Simulation summary

gaseous Ga(NH2)(NHtBu)2⁻ (doublet, anion of: amidobis(tert-butylamido)gallium) was studied in ωB97X-D3(BJ) (remark: the ion is at best metastable), where its lowest Hirshfeld spin population on one tert-butylamido ligand equals 0.10 and its highest Hirshfeld spin population on one tert-butylamido ligand equals 0.15.